Al3 Cr1 Ru1 in No. 99 by r2SCAN meta-GGA => magnetization M 0.00 μB/atom
Mn2 N2 Sr1 in No. 139 by r2SCAN meta-GGA => crystal density 5.57 g/cm3, energy relative to competing phases 63 meV/atom, cohesive energy of the solid 4.21 eV per atom
Sr2Co2O5 in Pnma by r²SCAN+U => bulk elastic modulus 118 GPa
Fe1 Ni3 in No. 194 by r2SCAN meta-GGA => magnetization μ_0M (r2SCAN) 1.39 T, self-consistent r2SCAN anisotropy field 0.9 T, theoretical limit of the maximum energy product (self-consistent r2SCAN) 383 kJ/m³, magnetic hardness parameter κ (self-consistent r2SCAN) 0.57
CaVO3F in P21/m by r2SCAN meta-GGA => calculated band gap Eg 3.10 eV
Ni3 P4 W1 in No. 29 by r²SCAN+rVV10 => average volume per atom 12.9 Å³ per atom
As2 O5 Pt1 Sr1 in No. 62 by r2SCAN meta-GGA => average volume per atom 15.4 Å³ per atom
8H-SiC, (21-30) surface plane by r2SCAN meta-GGA => surface energy per unit area 3.40 J m-2; vs observed: SiC (hexagonal, P63mc): mean surface energy = 3 J/m²
Ag1 Al3 O5 in No. 2 by r2SCAN meta-GGA => ΔEf -2.77 eV per atom
Fe2 Rh1 Sn1 Ti2 in No. 164 by a learned potential, on a structure that the potential relaxed and DFT didn't => equilibrium volume V0 from ML force field relaxation only (no DFT relaxation) 14.10 Å³ per atom, MLIP formation energy (MLIP-relaxed structure, no DFT relaxation) -0.409 eV per atom, MLP-predicted formation energy with respect to competing phases for a structure relaxed by the MLP only, without DFT 36 meV/atom
N4 Zr3 in No. 12 by AFQMC on cohesion (against r²SCAN) => cohesive energy correction ΔE_coh from AFQMC 0.22 eV per atom
Co1 Hf1 Ni4 in No. 216, (3 3 1) surface plane by r2SCAN meta-GGA => surface energy per unit area 2.52 J m-2